Task: estimate the HSE06 ΔSCF on r²SCAN geometries result for V_Al-V_O in rhombohedral lanthanum aluminium oxide (charge -3, atom: O with 1 Al at 1.81 Å and 4 La at 2.40 to 2.70 Å, 2.0 Å from the defect) (remark: such values missed their lab check).
Answer: core-level O 1s binding-energy shift (relative to the perfect crystal) -1.23 eV

Q: What does r²SCAN ΔSCF on HSE06 geometries give for an O atom (bonded to 1 H at 0.96 Å, 1 Zn at 1.99 Å, 1 In at 2.17 Å and 1 Hf at 2.36 Å; bonded to the added H; 0.1 Å into the amorphous InGa3Zn2O8 from the interface) at a Ga vacancy with added 2 H (charge +2; spin moment 1 μB; 2.3 Å into the amorphous InGa3Zn2O8 from the interface) in a stack of a-HfO2/a-InGa3Zn2O8 stack (remark: atoms' shifts narrowly missed their lab check; one small model of the interface; the mean of any spin-split line; includes a wider rearrangement of the stack; an unsure alignment; atoms move off their sites; the passivant doesn't stay bonded at the defect)?
A: The core-level O 1s binding-energy shift (relative to the mean line inside the amorphous InGa3Zn2O8 without the defect) is 1.64 eV.

Q: What does PBEsol ΔSCF on HSE06 geometries give for an O atom (bonded to 1 Si at 1.66 Å and 1 As at 1.80 Å with an angle of 115°; bonded to the added As; 1.0 Å into the amorphous Si3N4 from the interface) at a Si dangling bond (backed by two N and one O) with As in place of the Si (charge 0; 0.4 Å into the amorphous Si3N4 from the interface) in a stack of SiO2/Si3N4 interface (remark: atoms' shifts narrowly missed their lab check; one small model of the interface)?
A: The core-level O 1s binding-energy shift (relative to the same atom without the defect) is -0.58 eV, the initial-state part of the O 1s shift (relative to the same atom without the defect) is 0.00 eV and the final-state (screening) part of the O 1s shift (relative to the same atom without the defect) is -0.58 eV.

Q: What does r²SCAN ΔSCF give for Ta_Zr-V_O in monoclinic zirconium(IV) oxide (charge +1, on the O site with 4 Zr at 2.15 to 2.27 Å, atom: O with 1 Ta at 1.94 Å and 2 Zr at 2.15 to 2.18 Å, 1.9 Å from the defect) (remark: such values missed their lab check)?
A: The core-level O 1s binding-energy shift (relative to the same site in the perfect crystal) is 0.59 eV, the core-level O 1s binding-energy shift (relative to the mean over O's sites in the perfect crystal) is 0.36 eV, the initial-state part of the O 1s shift (relative to the same site in the perfect crystal) is 0.77 eV and the final-state (screening) part of the O 1s shift (relative to the same site in the perfect crystal) is -0.18 eV.

Q: What does r²SCAN ΔSCF on r²SCAN+rVV10 geometries give for an O atom (in C2H2F3O2; bonded to C, and to Si of the surface) of reacted CF3COOH (turned into C2H2F3O2 (with H from the slab, on Si)) on (111) face of silicon whose topmost atoms each carry a single hydrogen atom (θ = 0.87 nm⁻²) (remark: not checked against measurements; other products may be lower)?
A: The core-level O 1s binding-energy shift (relative to O bonded to C in gaseous CF3COOH) is -2.60 eV, the initial-state part of the O 1s shift (relative to O bonded to C in gaseous CF3COOH) is -0.15 eV and the final-state (screening) part of the O 1s shift (relative to O bonded to C in gaseous CF3COOH) is -2.45 eV.

Q: What does LAK ΔSCF on r²SCAN geometries give for an O atom (of a hydroxyl; neighbours Ga at 1.90 Å (which has 4 O), Ga at 2.05 Å (5 O); H at 0.984 Å; 0.98 Å from the defect) at interstitial H (charge +1; as a hydroxyl; nearest metals Ga at 2.4 Å, Ga at 2.4 Å, Ga at 2.8 Å, Zn at 3.0 Å and Ga at 3.1 Å) in a-InGaZnO (In:Ga:Zn = 1:4:1) (remark: a learned potential made the glass; without the cell's charged background, about 0.2 eV higher per unit of positive charge)?
A: The core-level O 1s binding-energy shift (relative to its element's mean in the defect-free film) is 1.91 eV.

Q: What does PBEsol ΔSCF on HSE06+D3(BJ) geometries give for an O atom (bonded to 3 Hf at 2.02 to 2.11 Å; 2.7 Å from the defect's centre; 4.5 Å into the amorphous HfO2 from the other interface) at interstitial H (charge +1; 6.7 Å into the amorphous HfO2 from the interface) in a stack of non-crystalline HfO2 on top of a single WSe2 monolayer (remark: atoms' shifts narrowly missed their lab check; one small model of the interface; includes a wider rearrangement of the stack)?
A: The core-level O 1s binding-energy shift (relative to the mean line inside the amorphous HfO2 without the defect) is 0.00 eV, the initial-state part of the O 1s shift (relative to the mean line inside the amorphous HfO2 without the defect) is -0.10 eV and the final-state (screening) part of the O 1s shift (relative to the mean line inside the amorphous HfO2 without the defect) is 0.10 eV.

Q: What does PBEsol ΔSCF on HSE06 geometries give for an O atom (bonded to 1 H at 0.97 Å, 1 Si at 1.69 Å and 1 Ga at 1.95 Å; bonded to the added H; 2.9 Å into the amorphous SiO2 from the interface at the N face (000-1) of GaN) at interstitial H (charge +1; 3.4 Å into the amorphous SiO2 from the interface at the N face (000-1) of GaN) in a stack of slab of GaN with SiO2-covered polar faces (remark: atoms' shifts narrowly missed their lab check; one small model of the interface)?
A: The core-level O 1s binding-energy shift (relative to the mean line inside the amorphous SiO2 without the defect) is 2.11 eV, the initial-state part of the O 1s shift (relative to the mean line inside the amorphous SiO2 without the defect) is 2.40 eV and the final-state (screening) part of the O 1s shift (relative to the mean line inside the amorphous SiO2 without the defect) is -0.29 eV.

Q: What does HSE06 ΔSCF give for an O atom (bonded to 2 Ga at 1.82 to 1.88 Å and 1 Zn at 1.94 Å; 2.8 Å from the defect's centre; 5.6 Å into the amorphous InGaZnO4 from the interface) at an O vacancy with added F (charge +1; 6.4 Å into the amorphous InGaZnO4 from the interface) in a stack of a-SiO2/a-InGaZnO4 stack (remark: atoms' shifts narrowly missed their lab check; one small model of the interface)?
A: The core-level O 1s binding-energy shift (relative to the same atom without the defect) is 0.84 eV.

Q: What does HSE06 ΔSCF on r²SCAN geometries give for C_O-Mo_In in bixbyite diindium trioxide (charge +1, on the In site with 6 O at 2.13 to 2.23 Å, atom: O with 1 Mo at 1.95 Å and 3 In at 2.26 to 2.38 Å, 2.0 Å from the defect) (remark: such values missed their lab check)?
A: The core-level O 1s binding-energy shift (relative to the perfect crystal) is 0.78 eV.

Q: What does r²SCAN ΔSCF give for a Sc_La center in hexagonal lanthanum sesquioxide (P-3m1, #164) (charge 0, atom: O with 5 La at 2.51 to 2.75 Å and 1 Sc at 3.23 Å, 3.2 Å from the defect) (remark: such values missed their lab check)?
A: The core-level O 1s binding-energy shift (relative to the same site in the perfect crystal) is -0.17 eV, the core-level O 1s binding-energy shift (relative to the mean over O's sites in the perfect crystal) is -0.43 eV, the initial-state part of the O 1s shift (relative to the same site in the perfect crystal) is -0.17 eV and the final-state (screening) part of the O 1s shift (relative to the same site in the perfect crystal) is 0.00 eV.

Task: estimate the r²SCAN ΔSCF on HSE06 geometries result for an O atom (bonded to 2 Al at 1.79 to 1.80 Å and 1 Zn at 1.92 Å; bonded to the added Zn; 2.4 Å into the amorphous Al2O3 from the interface) at Zn on Al's site (charge -1; 2.1 Å into the amorphous Al2O3 from the interface) in a stack of a-Al2O3/a-InGaZn4O7 stack (remark: atoms' shifts narrowly missed their lab check; one small model of the interface).
Answer: core-level O 1s binding-energy shift (relative to the same atom without the defect) -1.00 eV

Q: What does HSE06 ΔSCF on r²SCAN geometries give for an O atom (of a hydroxyl; neighbours Zn at 2.01 Å (which has 4 O), Zn at 2.04 Å (4 O), Zn at 2.05 Å (4 O); H at 0.969 Å; 0.97 Å from the defect) at interstitial H (charge +1; as a hydroxyl; nearest metals Zn at 2.4 Å, Zn at 2.5 Å, Zn at 2.6 Å, Zn at 3.2 Å and Zn at 3.2 Å) in amorphous gallium zinc oxide with an atomic Ga:Zn ratio of 1:2 (remark: a learned potential made the glass; without the cell's charged background, about 0.2 eV higher per unit of positive charge)?
A: The core-level O 1s binding-energy shift (relative to its element's mean in the defect-free film) is 1.80 eV.

Task: estimate the LAK ΔSCF on r²SCAN geometries result for an O atom (neighbours In at 2.08 Å (which has 5 O), In at 2.15 Å (6 O), In at 2.16 Å (6 O); 2.51 Å from the defect) at interstitial H (charge -1; as H on metal; nearest metals In at 1.9 Å, Zn at 2.0 Å, In at 2.2 Å, In at 3.2 Å and In at 3.2 Å) in amorphous indium zinc oxide with an atomic In:Zn ratio of 1:2 (remark: not checked against measurements; a learned potential made the glass; usually not the lowest form at this charge; without the cell's charged background, about 0.2 eV higher per unit of positive charge).
Answer: core-level O 1s binding-energy shift (relative to its element's mean in the defect-free film) -1.08 eV

Task: estimate the r²SCAN ΔSCF on HSE06 geometries result for an O atom (bonded to 2 Ge at 1.75 to 1.78 Å with an angle of 135°; 3.6 Å from the defect's centre; 0.8 Å into the amorphous GeO2 from the interface) at a Ge dangling bond (backed by three Ge) (charge -1; 1.3 Å into the Ge from the interface) in a stack of GeO2 on (001) germanium (remark: atoms' shifts narrowly missed their lab check; one small model of the interface).
Answer: core-level O 1s binding-energy shift (relative to the same atom without the defect) -0.60 eV

Task: estimate the r²SCAN ΔSCF result for an O atom (bonded to 1 Si at 1.68 Å and 2 Hf at 2.15 to 2.31 Å; bonded to the added Si; 2.1 Å into the monoclinic HfO2(010) from the electrode's outer plane) at Si on Ti's site (0.5 Å outside the electrode's outer plane) in a stack of metal-insulator-metal stack of monoclinic (010) HfO2 with (001) TiN electrodes (remark: atoms' shifts narrowly missed their lab check; one small model of the interface; the stack has a lower, rebuilt form; the shift's zero is unsure by a few tenths of an eV).
Answer: core-level O 1s binding-energy shift (relative to the mean line 3 to 5.5 Å from the metal in the monoclinic HfO2(010) without the defect) 0.07 eV